{"formula": "Ca-doped wurtzite ZnO with Ca on 25% of cation sites", "case": "(0001) film, biaxial strain ε = +3%, one quasi-random cation arrangement in a Zn36Ca12O48 cell", "xc": "r2SCAN+rVV10", "remark": "not checked against measurements", "kt² [%]": 27.1}
{"formula": "Ca-doped wurtzite ZnS with Ca on 25% of cation sites", "case": "relaxed lattice parameters and positions (zero stress), one Zn36Ca12S48 SQS, no configurational averaging", "xc": "PBEsol", "remark": "not checked against measurements", "kt² [%]": 6.1}
{"formula": "AlN (wurtzite), Ca content 25% and Sn content 25% of cation sites", "case": "relaxed lattice parameters and positions (zero stress), one Al24Ca12Sn12N48 SQS, no configurational averaging", "xc": "r2SCAN+rVV10", "remark": "this method missed its lab check", "kt² [%]": 10.2}
{"formula": "ZnO (wurtzite), Li content 16.7% and Ga content 16.7% of cation sites", "case": "relaxed lattice parameters and positions (zero stress), one Zn32Li8Ga8O48 SQS, no configurational averaging", "xc": "r2SCAN+rVV10", "remark": "not checked against measurements", "kt² [%]": 10.5}